According to transition-state theory on r2SCAN+rVV10, tetrakis(dimethylamido)titanium adsorbed on a full inhibitor layer of acetic acid (bound by AcOH + OH* → C2H3O2* + H2O; 3.4 per nm²) on amorphous SiO2 with 4.1 OH per nm² (1.45 nm² cell, gas at 10 Pa) (remark: not checked against measurements; one patch of a glass that a learned potential made; the slab has a lower form; with estimated vibrations) has a log10(equilibrium coverage) of the molecularly adsorbed species at 250 °C, as a fraction of sites and with reactions neglected of -8.7.
At the transition-state theory on r2SCAN+rVV10 level, tetrakis(ethylmethylamido)hafnium adsorbed on a full inhibitor layer of acetic acid (bound by AcOH → C2H3O2* + ½ H2; 7.6 per nm²), less one molecule per cell, on bare Ru(0001) surface (1.57 nm² cell, gas at 10 Pa) (remark: not checked against measurements; with estimated vibrations) shows a log10(equilibrium coverage) of the molecularly adsorbed species at 250 °C, as a fraction of sites and with reactions neglected of -10.3.
At the transition-state theory on rev-vdW-DF2//r2SCAN+rVV10 level, isopropoxodimethylaluminium adsorbed on a full inhibitor layer of butanethiol (bound by BuSH → C4H9* + S* + ½ H2; 2.7 per nm²) on bare W(110) surface (1.48 nm² cell, gas at 10 Pa) (remark: not checked against measurements; with estimated vibrations) shows a log10(equilibrium coverage) of the molecularly adsorbed species at 250 °C, as a fraction of sites and with reactions neglected of -10.0.
According to transition-state theory on optB88-vdW//r2SCAN+rVV10, HfCl4 adsorbed on a full inhibitor layer of acetic acid (bound by AcOH + OH* → C2H3O2* + H2O; 5.4 per nm²), less one molecule per cell, on amorphous Al2O3 surface with an OH density of 7.2 nm⁻² (1.11 nm² cell, gas at 10 Pa) (remark: not checked against measurements; one patch of a glass that a learned potential made; the reference layer relaxed to a lower form; the slab has a lower form; with estimated vibrations) has a log10(equilibrium coverage) of the molecularly adsorbed species at 250 °C, as a fraction of sites and with reactions neglected of 0.0.
According to transition-state theory on HSE06-D3(BJ)//r2SCAN+rVV10, bis(ethylcyclopentadienyl)ruthenium adsorbed on a full inhibitor layer of 2,2,6,6-tetramethyl-3,5-heptanedione (enol) (bound by Hthd + NH2* → C11H19O2* + NH3; 1.7 per nm²) on a-Si3N4 surface bearing 4.3 NH2 groups and 4.3 NH groups per nm² (1.16 nm² cell, gas at 10 Pa) (remark: not checked against measurements; one patch of a glass that a learned potential made; the slab has a lower form; with estimated vibrations) has a log10(equilibrium coverage) of the molecularly adsorbed species at 250 °C, as a fraction of sites and with reactions neglected of -7.5.